Q: What does r2SCAN give for a monoclinic Ga1 Li1 N3 Nb1(101) slab (space group P21)?
A: The ionization energy is 5.7 eV.